Computed values

HSE06 on r2SCAN geometries predicts that an O atom (bonded to 1 Ga and 2 Zn; 3.44 Å from the defect) at an O vacancy (charge +2; the missing O was bonded to 1 In, 1 Ga and 1 Zn; nearest metals Ga at 2.1 Å, In at 2.4 Å, Zn at 2.4 Å, Zn at 2.8 Å and In at 3.2 Å) in amorphous InGaZnO₄ with a low mass density of 5.24 g cm⁻³ (remark: such values missed their lab check; a learned potential made the glass) has an electric quadrupole coupling constant C_Q of the O-17 nucleus of 4.38 MHz.